First-principles data

Compound  Space group  System  Functional  Remark  Result
bixbyite In2O3  Ia-3  N on O's site, net spin 2 μB at charge +3 and 1 μB at charge +2  DD-r2SCAN  the host also self-traps holes; such values missed their lab check  vertical emission energy for radiative hole capture at charge state +2 0.42 eV; vertical photoionization energy for hole emission from charge state +3 3.24 eV
ferroelectric orthorhombic hafnium oxide  -  substitutional C impurity at the O site, 4-fold Hf-coordinated O site, mean distance 2.18 Å, total magnetic moment 0 μB for q = +2 and 1 μB for q = +1, metastable configuration for q = +2  HSE  such energies were too low in their lab check  vertical emission energy for recombination of a conduction band electron with the defect in charge state +2 1.99 eV; vertical photoionisation energy for electron release from charge state +1 4.79 eV; vertical emission energy for radiative hole capture at charge state +1 1.29 eV; vertical photoionization energy for hole emission from charge state +2 4.10 eV
α-alumina  R-3c  substitutional Mo impurity at the Al site, spin state with total moment 3 μB for defect charge 0 and 2 μB for defect charge -1  r²SCAN  such energies were too low in their lab check  vertical emission energy for recombination of a conduction band electron with the defect in charge state 0 0.08 eV; vertical photoionisation energy for electron release from charge state -1 2.42 eV; vertical emission energy for radiative hole capture at charge state -1 4.73 eV; vertical photoionization energy for hole emission from charge state 0 7.07 eV
HfZrO4 (HZO)  Pc  O self-interstitial, spin state with total moment 1 μB for defect charge -1 and 0 μB for defect charge -2  HISS  one charge is never the lowest (negative U); the host also self-traps holes; such values missed their lab check  vertical emission energy for radiative hole capture at charge state -2 0.55 eV; vertical photoionization energy for hole emission from charge state -1 4.26 eV
4H-silicon carbide  -  C–vacancy complex (C_{Si}–V_{Si}), Si_h–Si_k site pair, M(q = -2) = 2 μ_B, M(q = -3) = 1 μ_B  DD-r2SCAN  the spin is unsure; such values missed their lab check  vertical emission energy for recombination of a conduction band electron with the defect in charge state -2 0.18 eV; vertical photoionisation energy for electron release from charge state -3 0.92 eV; vertical emission energy for radiative hole capture at charge state -3 2.58 eV; vertical photoionization energy for hole emission from charge state -2 3.33 eV
cubic boron arsenide  F-43m  substitutional Ni impurity at the B site, spin state with total moment 3 μB for defect charge 0 and 2 μB for defect charge -1  HSE  such energies were too low in their lab check  vertical emission energy for recombination of a conduction band electron with the defect in charge state 0 1.08 eV; vertical photoionisation energy for electron release from charge state -1 1.41 eV; vertical emission energy for radiative hole capture at charge state -1 0.41 eV; vertical photoionization energy for hole emission from charge state 0 0.74 eV
ZrSiO4 (zirconium silicate)  I41/amd  substitutional N impurity at the O site, spin state with total moment 0 μB for defect charge +1 and 1 μB for defect charge 0  DD-r2SCAN  one charge is never the lowest (negative U); the same atoms are lower as another defect; a lower electronic state was found; such values missed their lab check  vertical emission energy for recombination of a conduction band electron with the defect in charge state +1 0.84 eV; vertical photoionization energy for hole emission from charge state +1 6.84 eV
sinoite (disilicon dinitride oxide)  -  substitutional Co impurity at the Si site, spin state with total moment 5 μB for defect charge 0 and 4 μB for defect charge -1  HISS  such values missed their lab check  vertical emission energy for recombination of a conduction band electron with the defect in charge state 0 5.00 eV; vertical photoionisation energy for electron release from charge state -1 6.81 eV; vertical emission energy for radiative hole capture at charge state -1 0.62 eV; vertical photoionization energy for hole emission from charge state 0 2.43 eV
α-quartz silica  P3221  P–P complex (P_{Si}–P_{Si}), μ_tot(q = -1) = 1 μB, μ_tot(q = -2) = 0 μB, q = -1 in a metastable atomic configuration  HSE  one charge is never the lowest (negative U); such energies were too low in their lab check  vertical emission energy for recombination of a conduction band electron with the defect in charge state -1 0.36 eV; vertical photoionisation energy for electron release from charge state -2 3.96 eV; vertical emission energy for radiative hole capture at charge state -2 3.86 eV; vertical photoionization energy for hole emission from charge state -1 7.46 eV
tetragonal strontium titanate  -  substitutional Ni impurity at the Ti site, spin state with total moment 0 μB for defect charge 0 and 1 μB for defect charge -1  DD-r2SCAN  one charge is never the lowest (negative U); depends on the cell's size; may include a distortion of the host itself; such values missed their lab check  vertical emission energy for recombination of a conduction band electron with the defect in charge state 0 1.43 eV; vertical photoionization energy for hole emission from charge state 0 2.32 eV
cubic yttrium oxide  -  substitutional Bi impurity at the Y site, Y site type: 6 × O at mean 2.28 Å, spin polarization 0 μB at q = +2 and 1 μB at q = +1  r²SCAN  one charge is never the lowest (negative U); such energies were too low in their lab check  vertical emission energy for recombination of a conduction band electron with the defect in charge state +2 2.25 eV; vertical photoionisation energy for electron release from charge state +1 4.62 eV
beta-gallium oxide  -  N–vacancy complex (N_{O}–V_{O}), O sites with 3 Ga ligands, mean bond length 1.91 Å, and 4 Ga ligands, mean bond length 2.01 Å, net spin moment 1 μB when the charge is 0 and 0 μB when it is -1, metastable geometry at charge -1  DD-r2SCAN  one charge is never the lowest (negative U); such values missed their lab check  vertical emission energy for recombination of a conduction band electron with the defect in charge state 0 0.17 eV; vertical photoionisation energy for electron release from charge state -1 2.70 eV
Ge (germanium)  -  B-vacancy complex (B_{Ge}–V_{Ge}), spin state with total moment 0 μB for defect charge -1 and 1 μB for defect charge -2  HISS  the spin is unsure; the pair isn't bound at some charges; such values missed their lab check  vertical emission energy for recombination of a conduction band electron with the defect in charge state -1 0.39 eV; vertical photoionisation energy for electron release from charge state -2 0.61 eV; vertical emission energy for radiative hole capture at charge state -2 0.46 eV; vertical photoionization energy for hole emission from charge state -1 0.67 eV
GaN (gallium nitride)  -  Li–F complex (Li_{Ga}–F_{i}), spin state with total moment 1 μB for defect charge 0 and 0 μB for defect charge -1  HSE  the same atoms are lower as another defect; such energies were too low in their lab check  vertical emission energy for recombination of a conduction band electron with the defect in charge state 0 1.40 eV; vertical photoionisation energy for electron release from charge state -1 2.85 eV; vertical emission energy for radiative hole capture at charge state -1 0.36 eV; vertical photoionization energy for hole emission from charge state 0 1.81 eV
wurtzite ZnO  P63mc  Tc on Zn's site, net spin 2 μB at charge +3 and 1 μB at charge +2  HSE  the spin is unsure; such energies were too low in their lab check  vertical emission energy for recombination of a conduction band electron with the defect in charge state +3 0.36 eV; vertical photoionisation energy for electron release from charge state +2 2.07 eV; vertical emission energy for radiative hole capture at charge state +2 0.48 eV; vertical photoionization energy for hole emission from charge state +3 2.18 eV
zircon-type hafnium silicate  -  substitutional Sb impurity at the Hf site, spin state with total moment 1 μB for defect charge 0 and 0 μB for defect charge -1  HISS  one charge is never the lowest (negative U); such values missed their lab check  vertical emission energy for recombination of a conduction band electron with the defect in charge state 0 3.08 eV; vertical photoionisation energy for electron release from charge state -1 5.70 eV; vertical emission energy for radiative hole capture at charge state -1 2.51 eV; vertical photoionization energy for hole emission from charge state 0 5.13 eV
GaP (gallium phosphide)  -  substitutional Hf impurity at the Ga site, spin state with total moment 0 μB for defect charge +1 and 1 μB for defect charge 0  r²SCAN  such energies were too low in their lab check  vertical emission energy for recombination of a conduction band electron with the defect in charge state +1 0.50 eV; vertical photoionisation energy for electron release from charge state 0 0.66 eV; vertical emission energy for radiative hole capture at charge state 0 1.19 eV; vertical photoionization energy for hole emission from charge state +1 1.35 eV
diamond cubic Si  Fd-3m  Sn on Si's site next to interstitial N, net spin 0 μB at charge +1 and 1 μB at charge 0  HISS  such values missed their lab check  vertical emission energy for recombination of a conduction band electron with the defect in charge state +1 0.51 eV; vertical photoionisation energy for electron release from charge state 0 0.76 eV; vertical emission energy for radiative hole capture at charge state 0 0.66 eV; vertical photoionization energy for hole emission from charge state +1 0.92 eV
wurtzite AlN  P63mc  B on Al's site next to interstitial H, net spin 1 μB at charge 0 and 0 μB at charge -1, in a metastable form at charge 0  r²SCAN  one charge is never the lowest (negative U); such energies were too low in their lab check  vertical emission energy for recombination of a conduction band electron with the defect in charge state 0 2.75 eV; vertical photoionisation energy for electron release from charge state -1 4.28 eV; vertical emission energy for radiative hole capture at charge state -1 0.63 eV; vertical photoionization energy for hole emission from charge state 0 2.16 eV
monoclinic zirconia  P21/c  substitutional Sb impurity at the Zr site, spin state with total moment 1 μB for defect charge 0 and 0 μB for defect charge -1  r²SCAN  one charge is never the lowest (negative U); such energies were too low in their lab check  vertical emission energy for recombination of a conduction band electron with the defect in charge state 0 0.91 eV; vertical photoionisation energy for electron release from charge state -1 2.98 eV
rutile titanium dioxide  -  substitutional Cr impurity at the Ti site, spin state with total moment 0 μB for defect charge +2 and 1 μB for defect charge +1  HSE  a lower electronic state was found; depends on the cell's size; such energies were too low in their lab check  vertical emission energy for recombination of a conduction band electron with the defect in charge state +2 1.82 eV
alpha-beryllium oxide  -  Be-site vacancy, spin state with total moment 1 μB for defect charge -1 and 0 μB for defect charge -2  HISS  such values missed their lab check  vertical emission energy for recombination of a conduction band electron with the defect in charge state -1 6.37 eV; vertical photoionisation energy for electron release from charge state -2 9.27 eV; vertical emission energy for radiative hole capture at charge state -2 1.57 eV; vertical photoionization energy for hole emission from charge state -1 4.47 eV
BN  F-43m  Fe on B's site, net spin 0 μB at charge +1 and 1 μB at charge 0, in a metastable form at charge 0  HISS  a lower electronic state was found; such values missed their lab check  vertical emission energy for recombination of a conduction band electron with the defect in charge state +1 3.90 eV; vertical photoionisation energy for electron release from charge state 0 5.19 eV; vertical emission energy for radiative hole capture at charge state 0 1.46 eV; vertical photoionization energy for hole emission from charge state +1 2.76 eV
cubic zinc sulfide  -  substitutional Ni impurity at the Zn site, spin state with total moment 2 μB for defect charge 0 and 1 μB for defect charge -1  r²SCAN  such energies were too low in their lab check  vertical emission energy for recombination of a conduction band electron with the defect in charge state 0 0.61 eV; vertical photoionisation energy for electron release from charge state -1 1.10 eV; vertical emission energy for radiative hole capture at charge state -1 1.61 eV; vertical photoionization energy for hole emission from charge state 0 2.10 eV